Calculated properties

Compound  Space group  Case  Functional  Lowest zone-centre optic mode frequency (negative when imaginary) [cm^-1]  Mean phonon thermal conductivity κ$_{ph}$ at a temperature of 300 K [W/(m·K)]  Average lattice thermal conductivity of the isotopically pure crystal at 300 K [W/(m·K)]
AlB$_4$N$_5$  Imm2, #44  at 6 GPa  PBEsol  291.9  223.5  254.5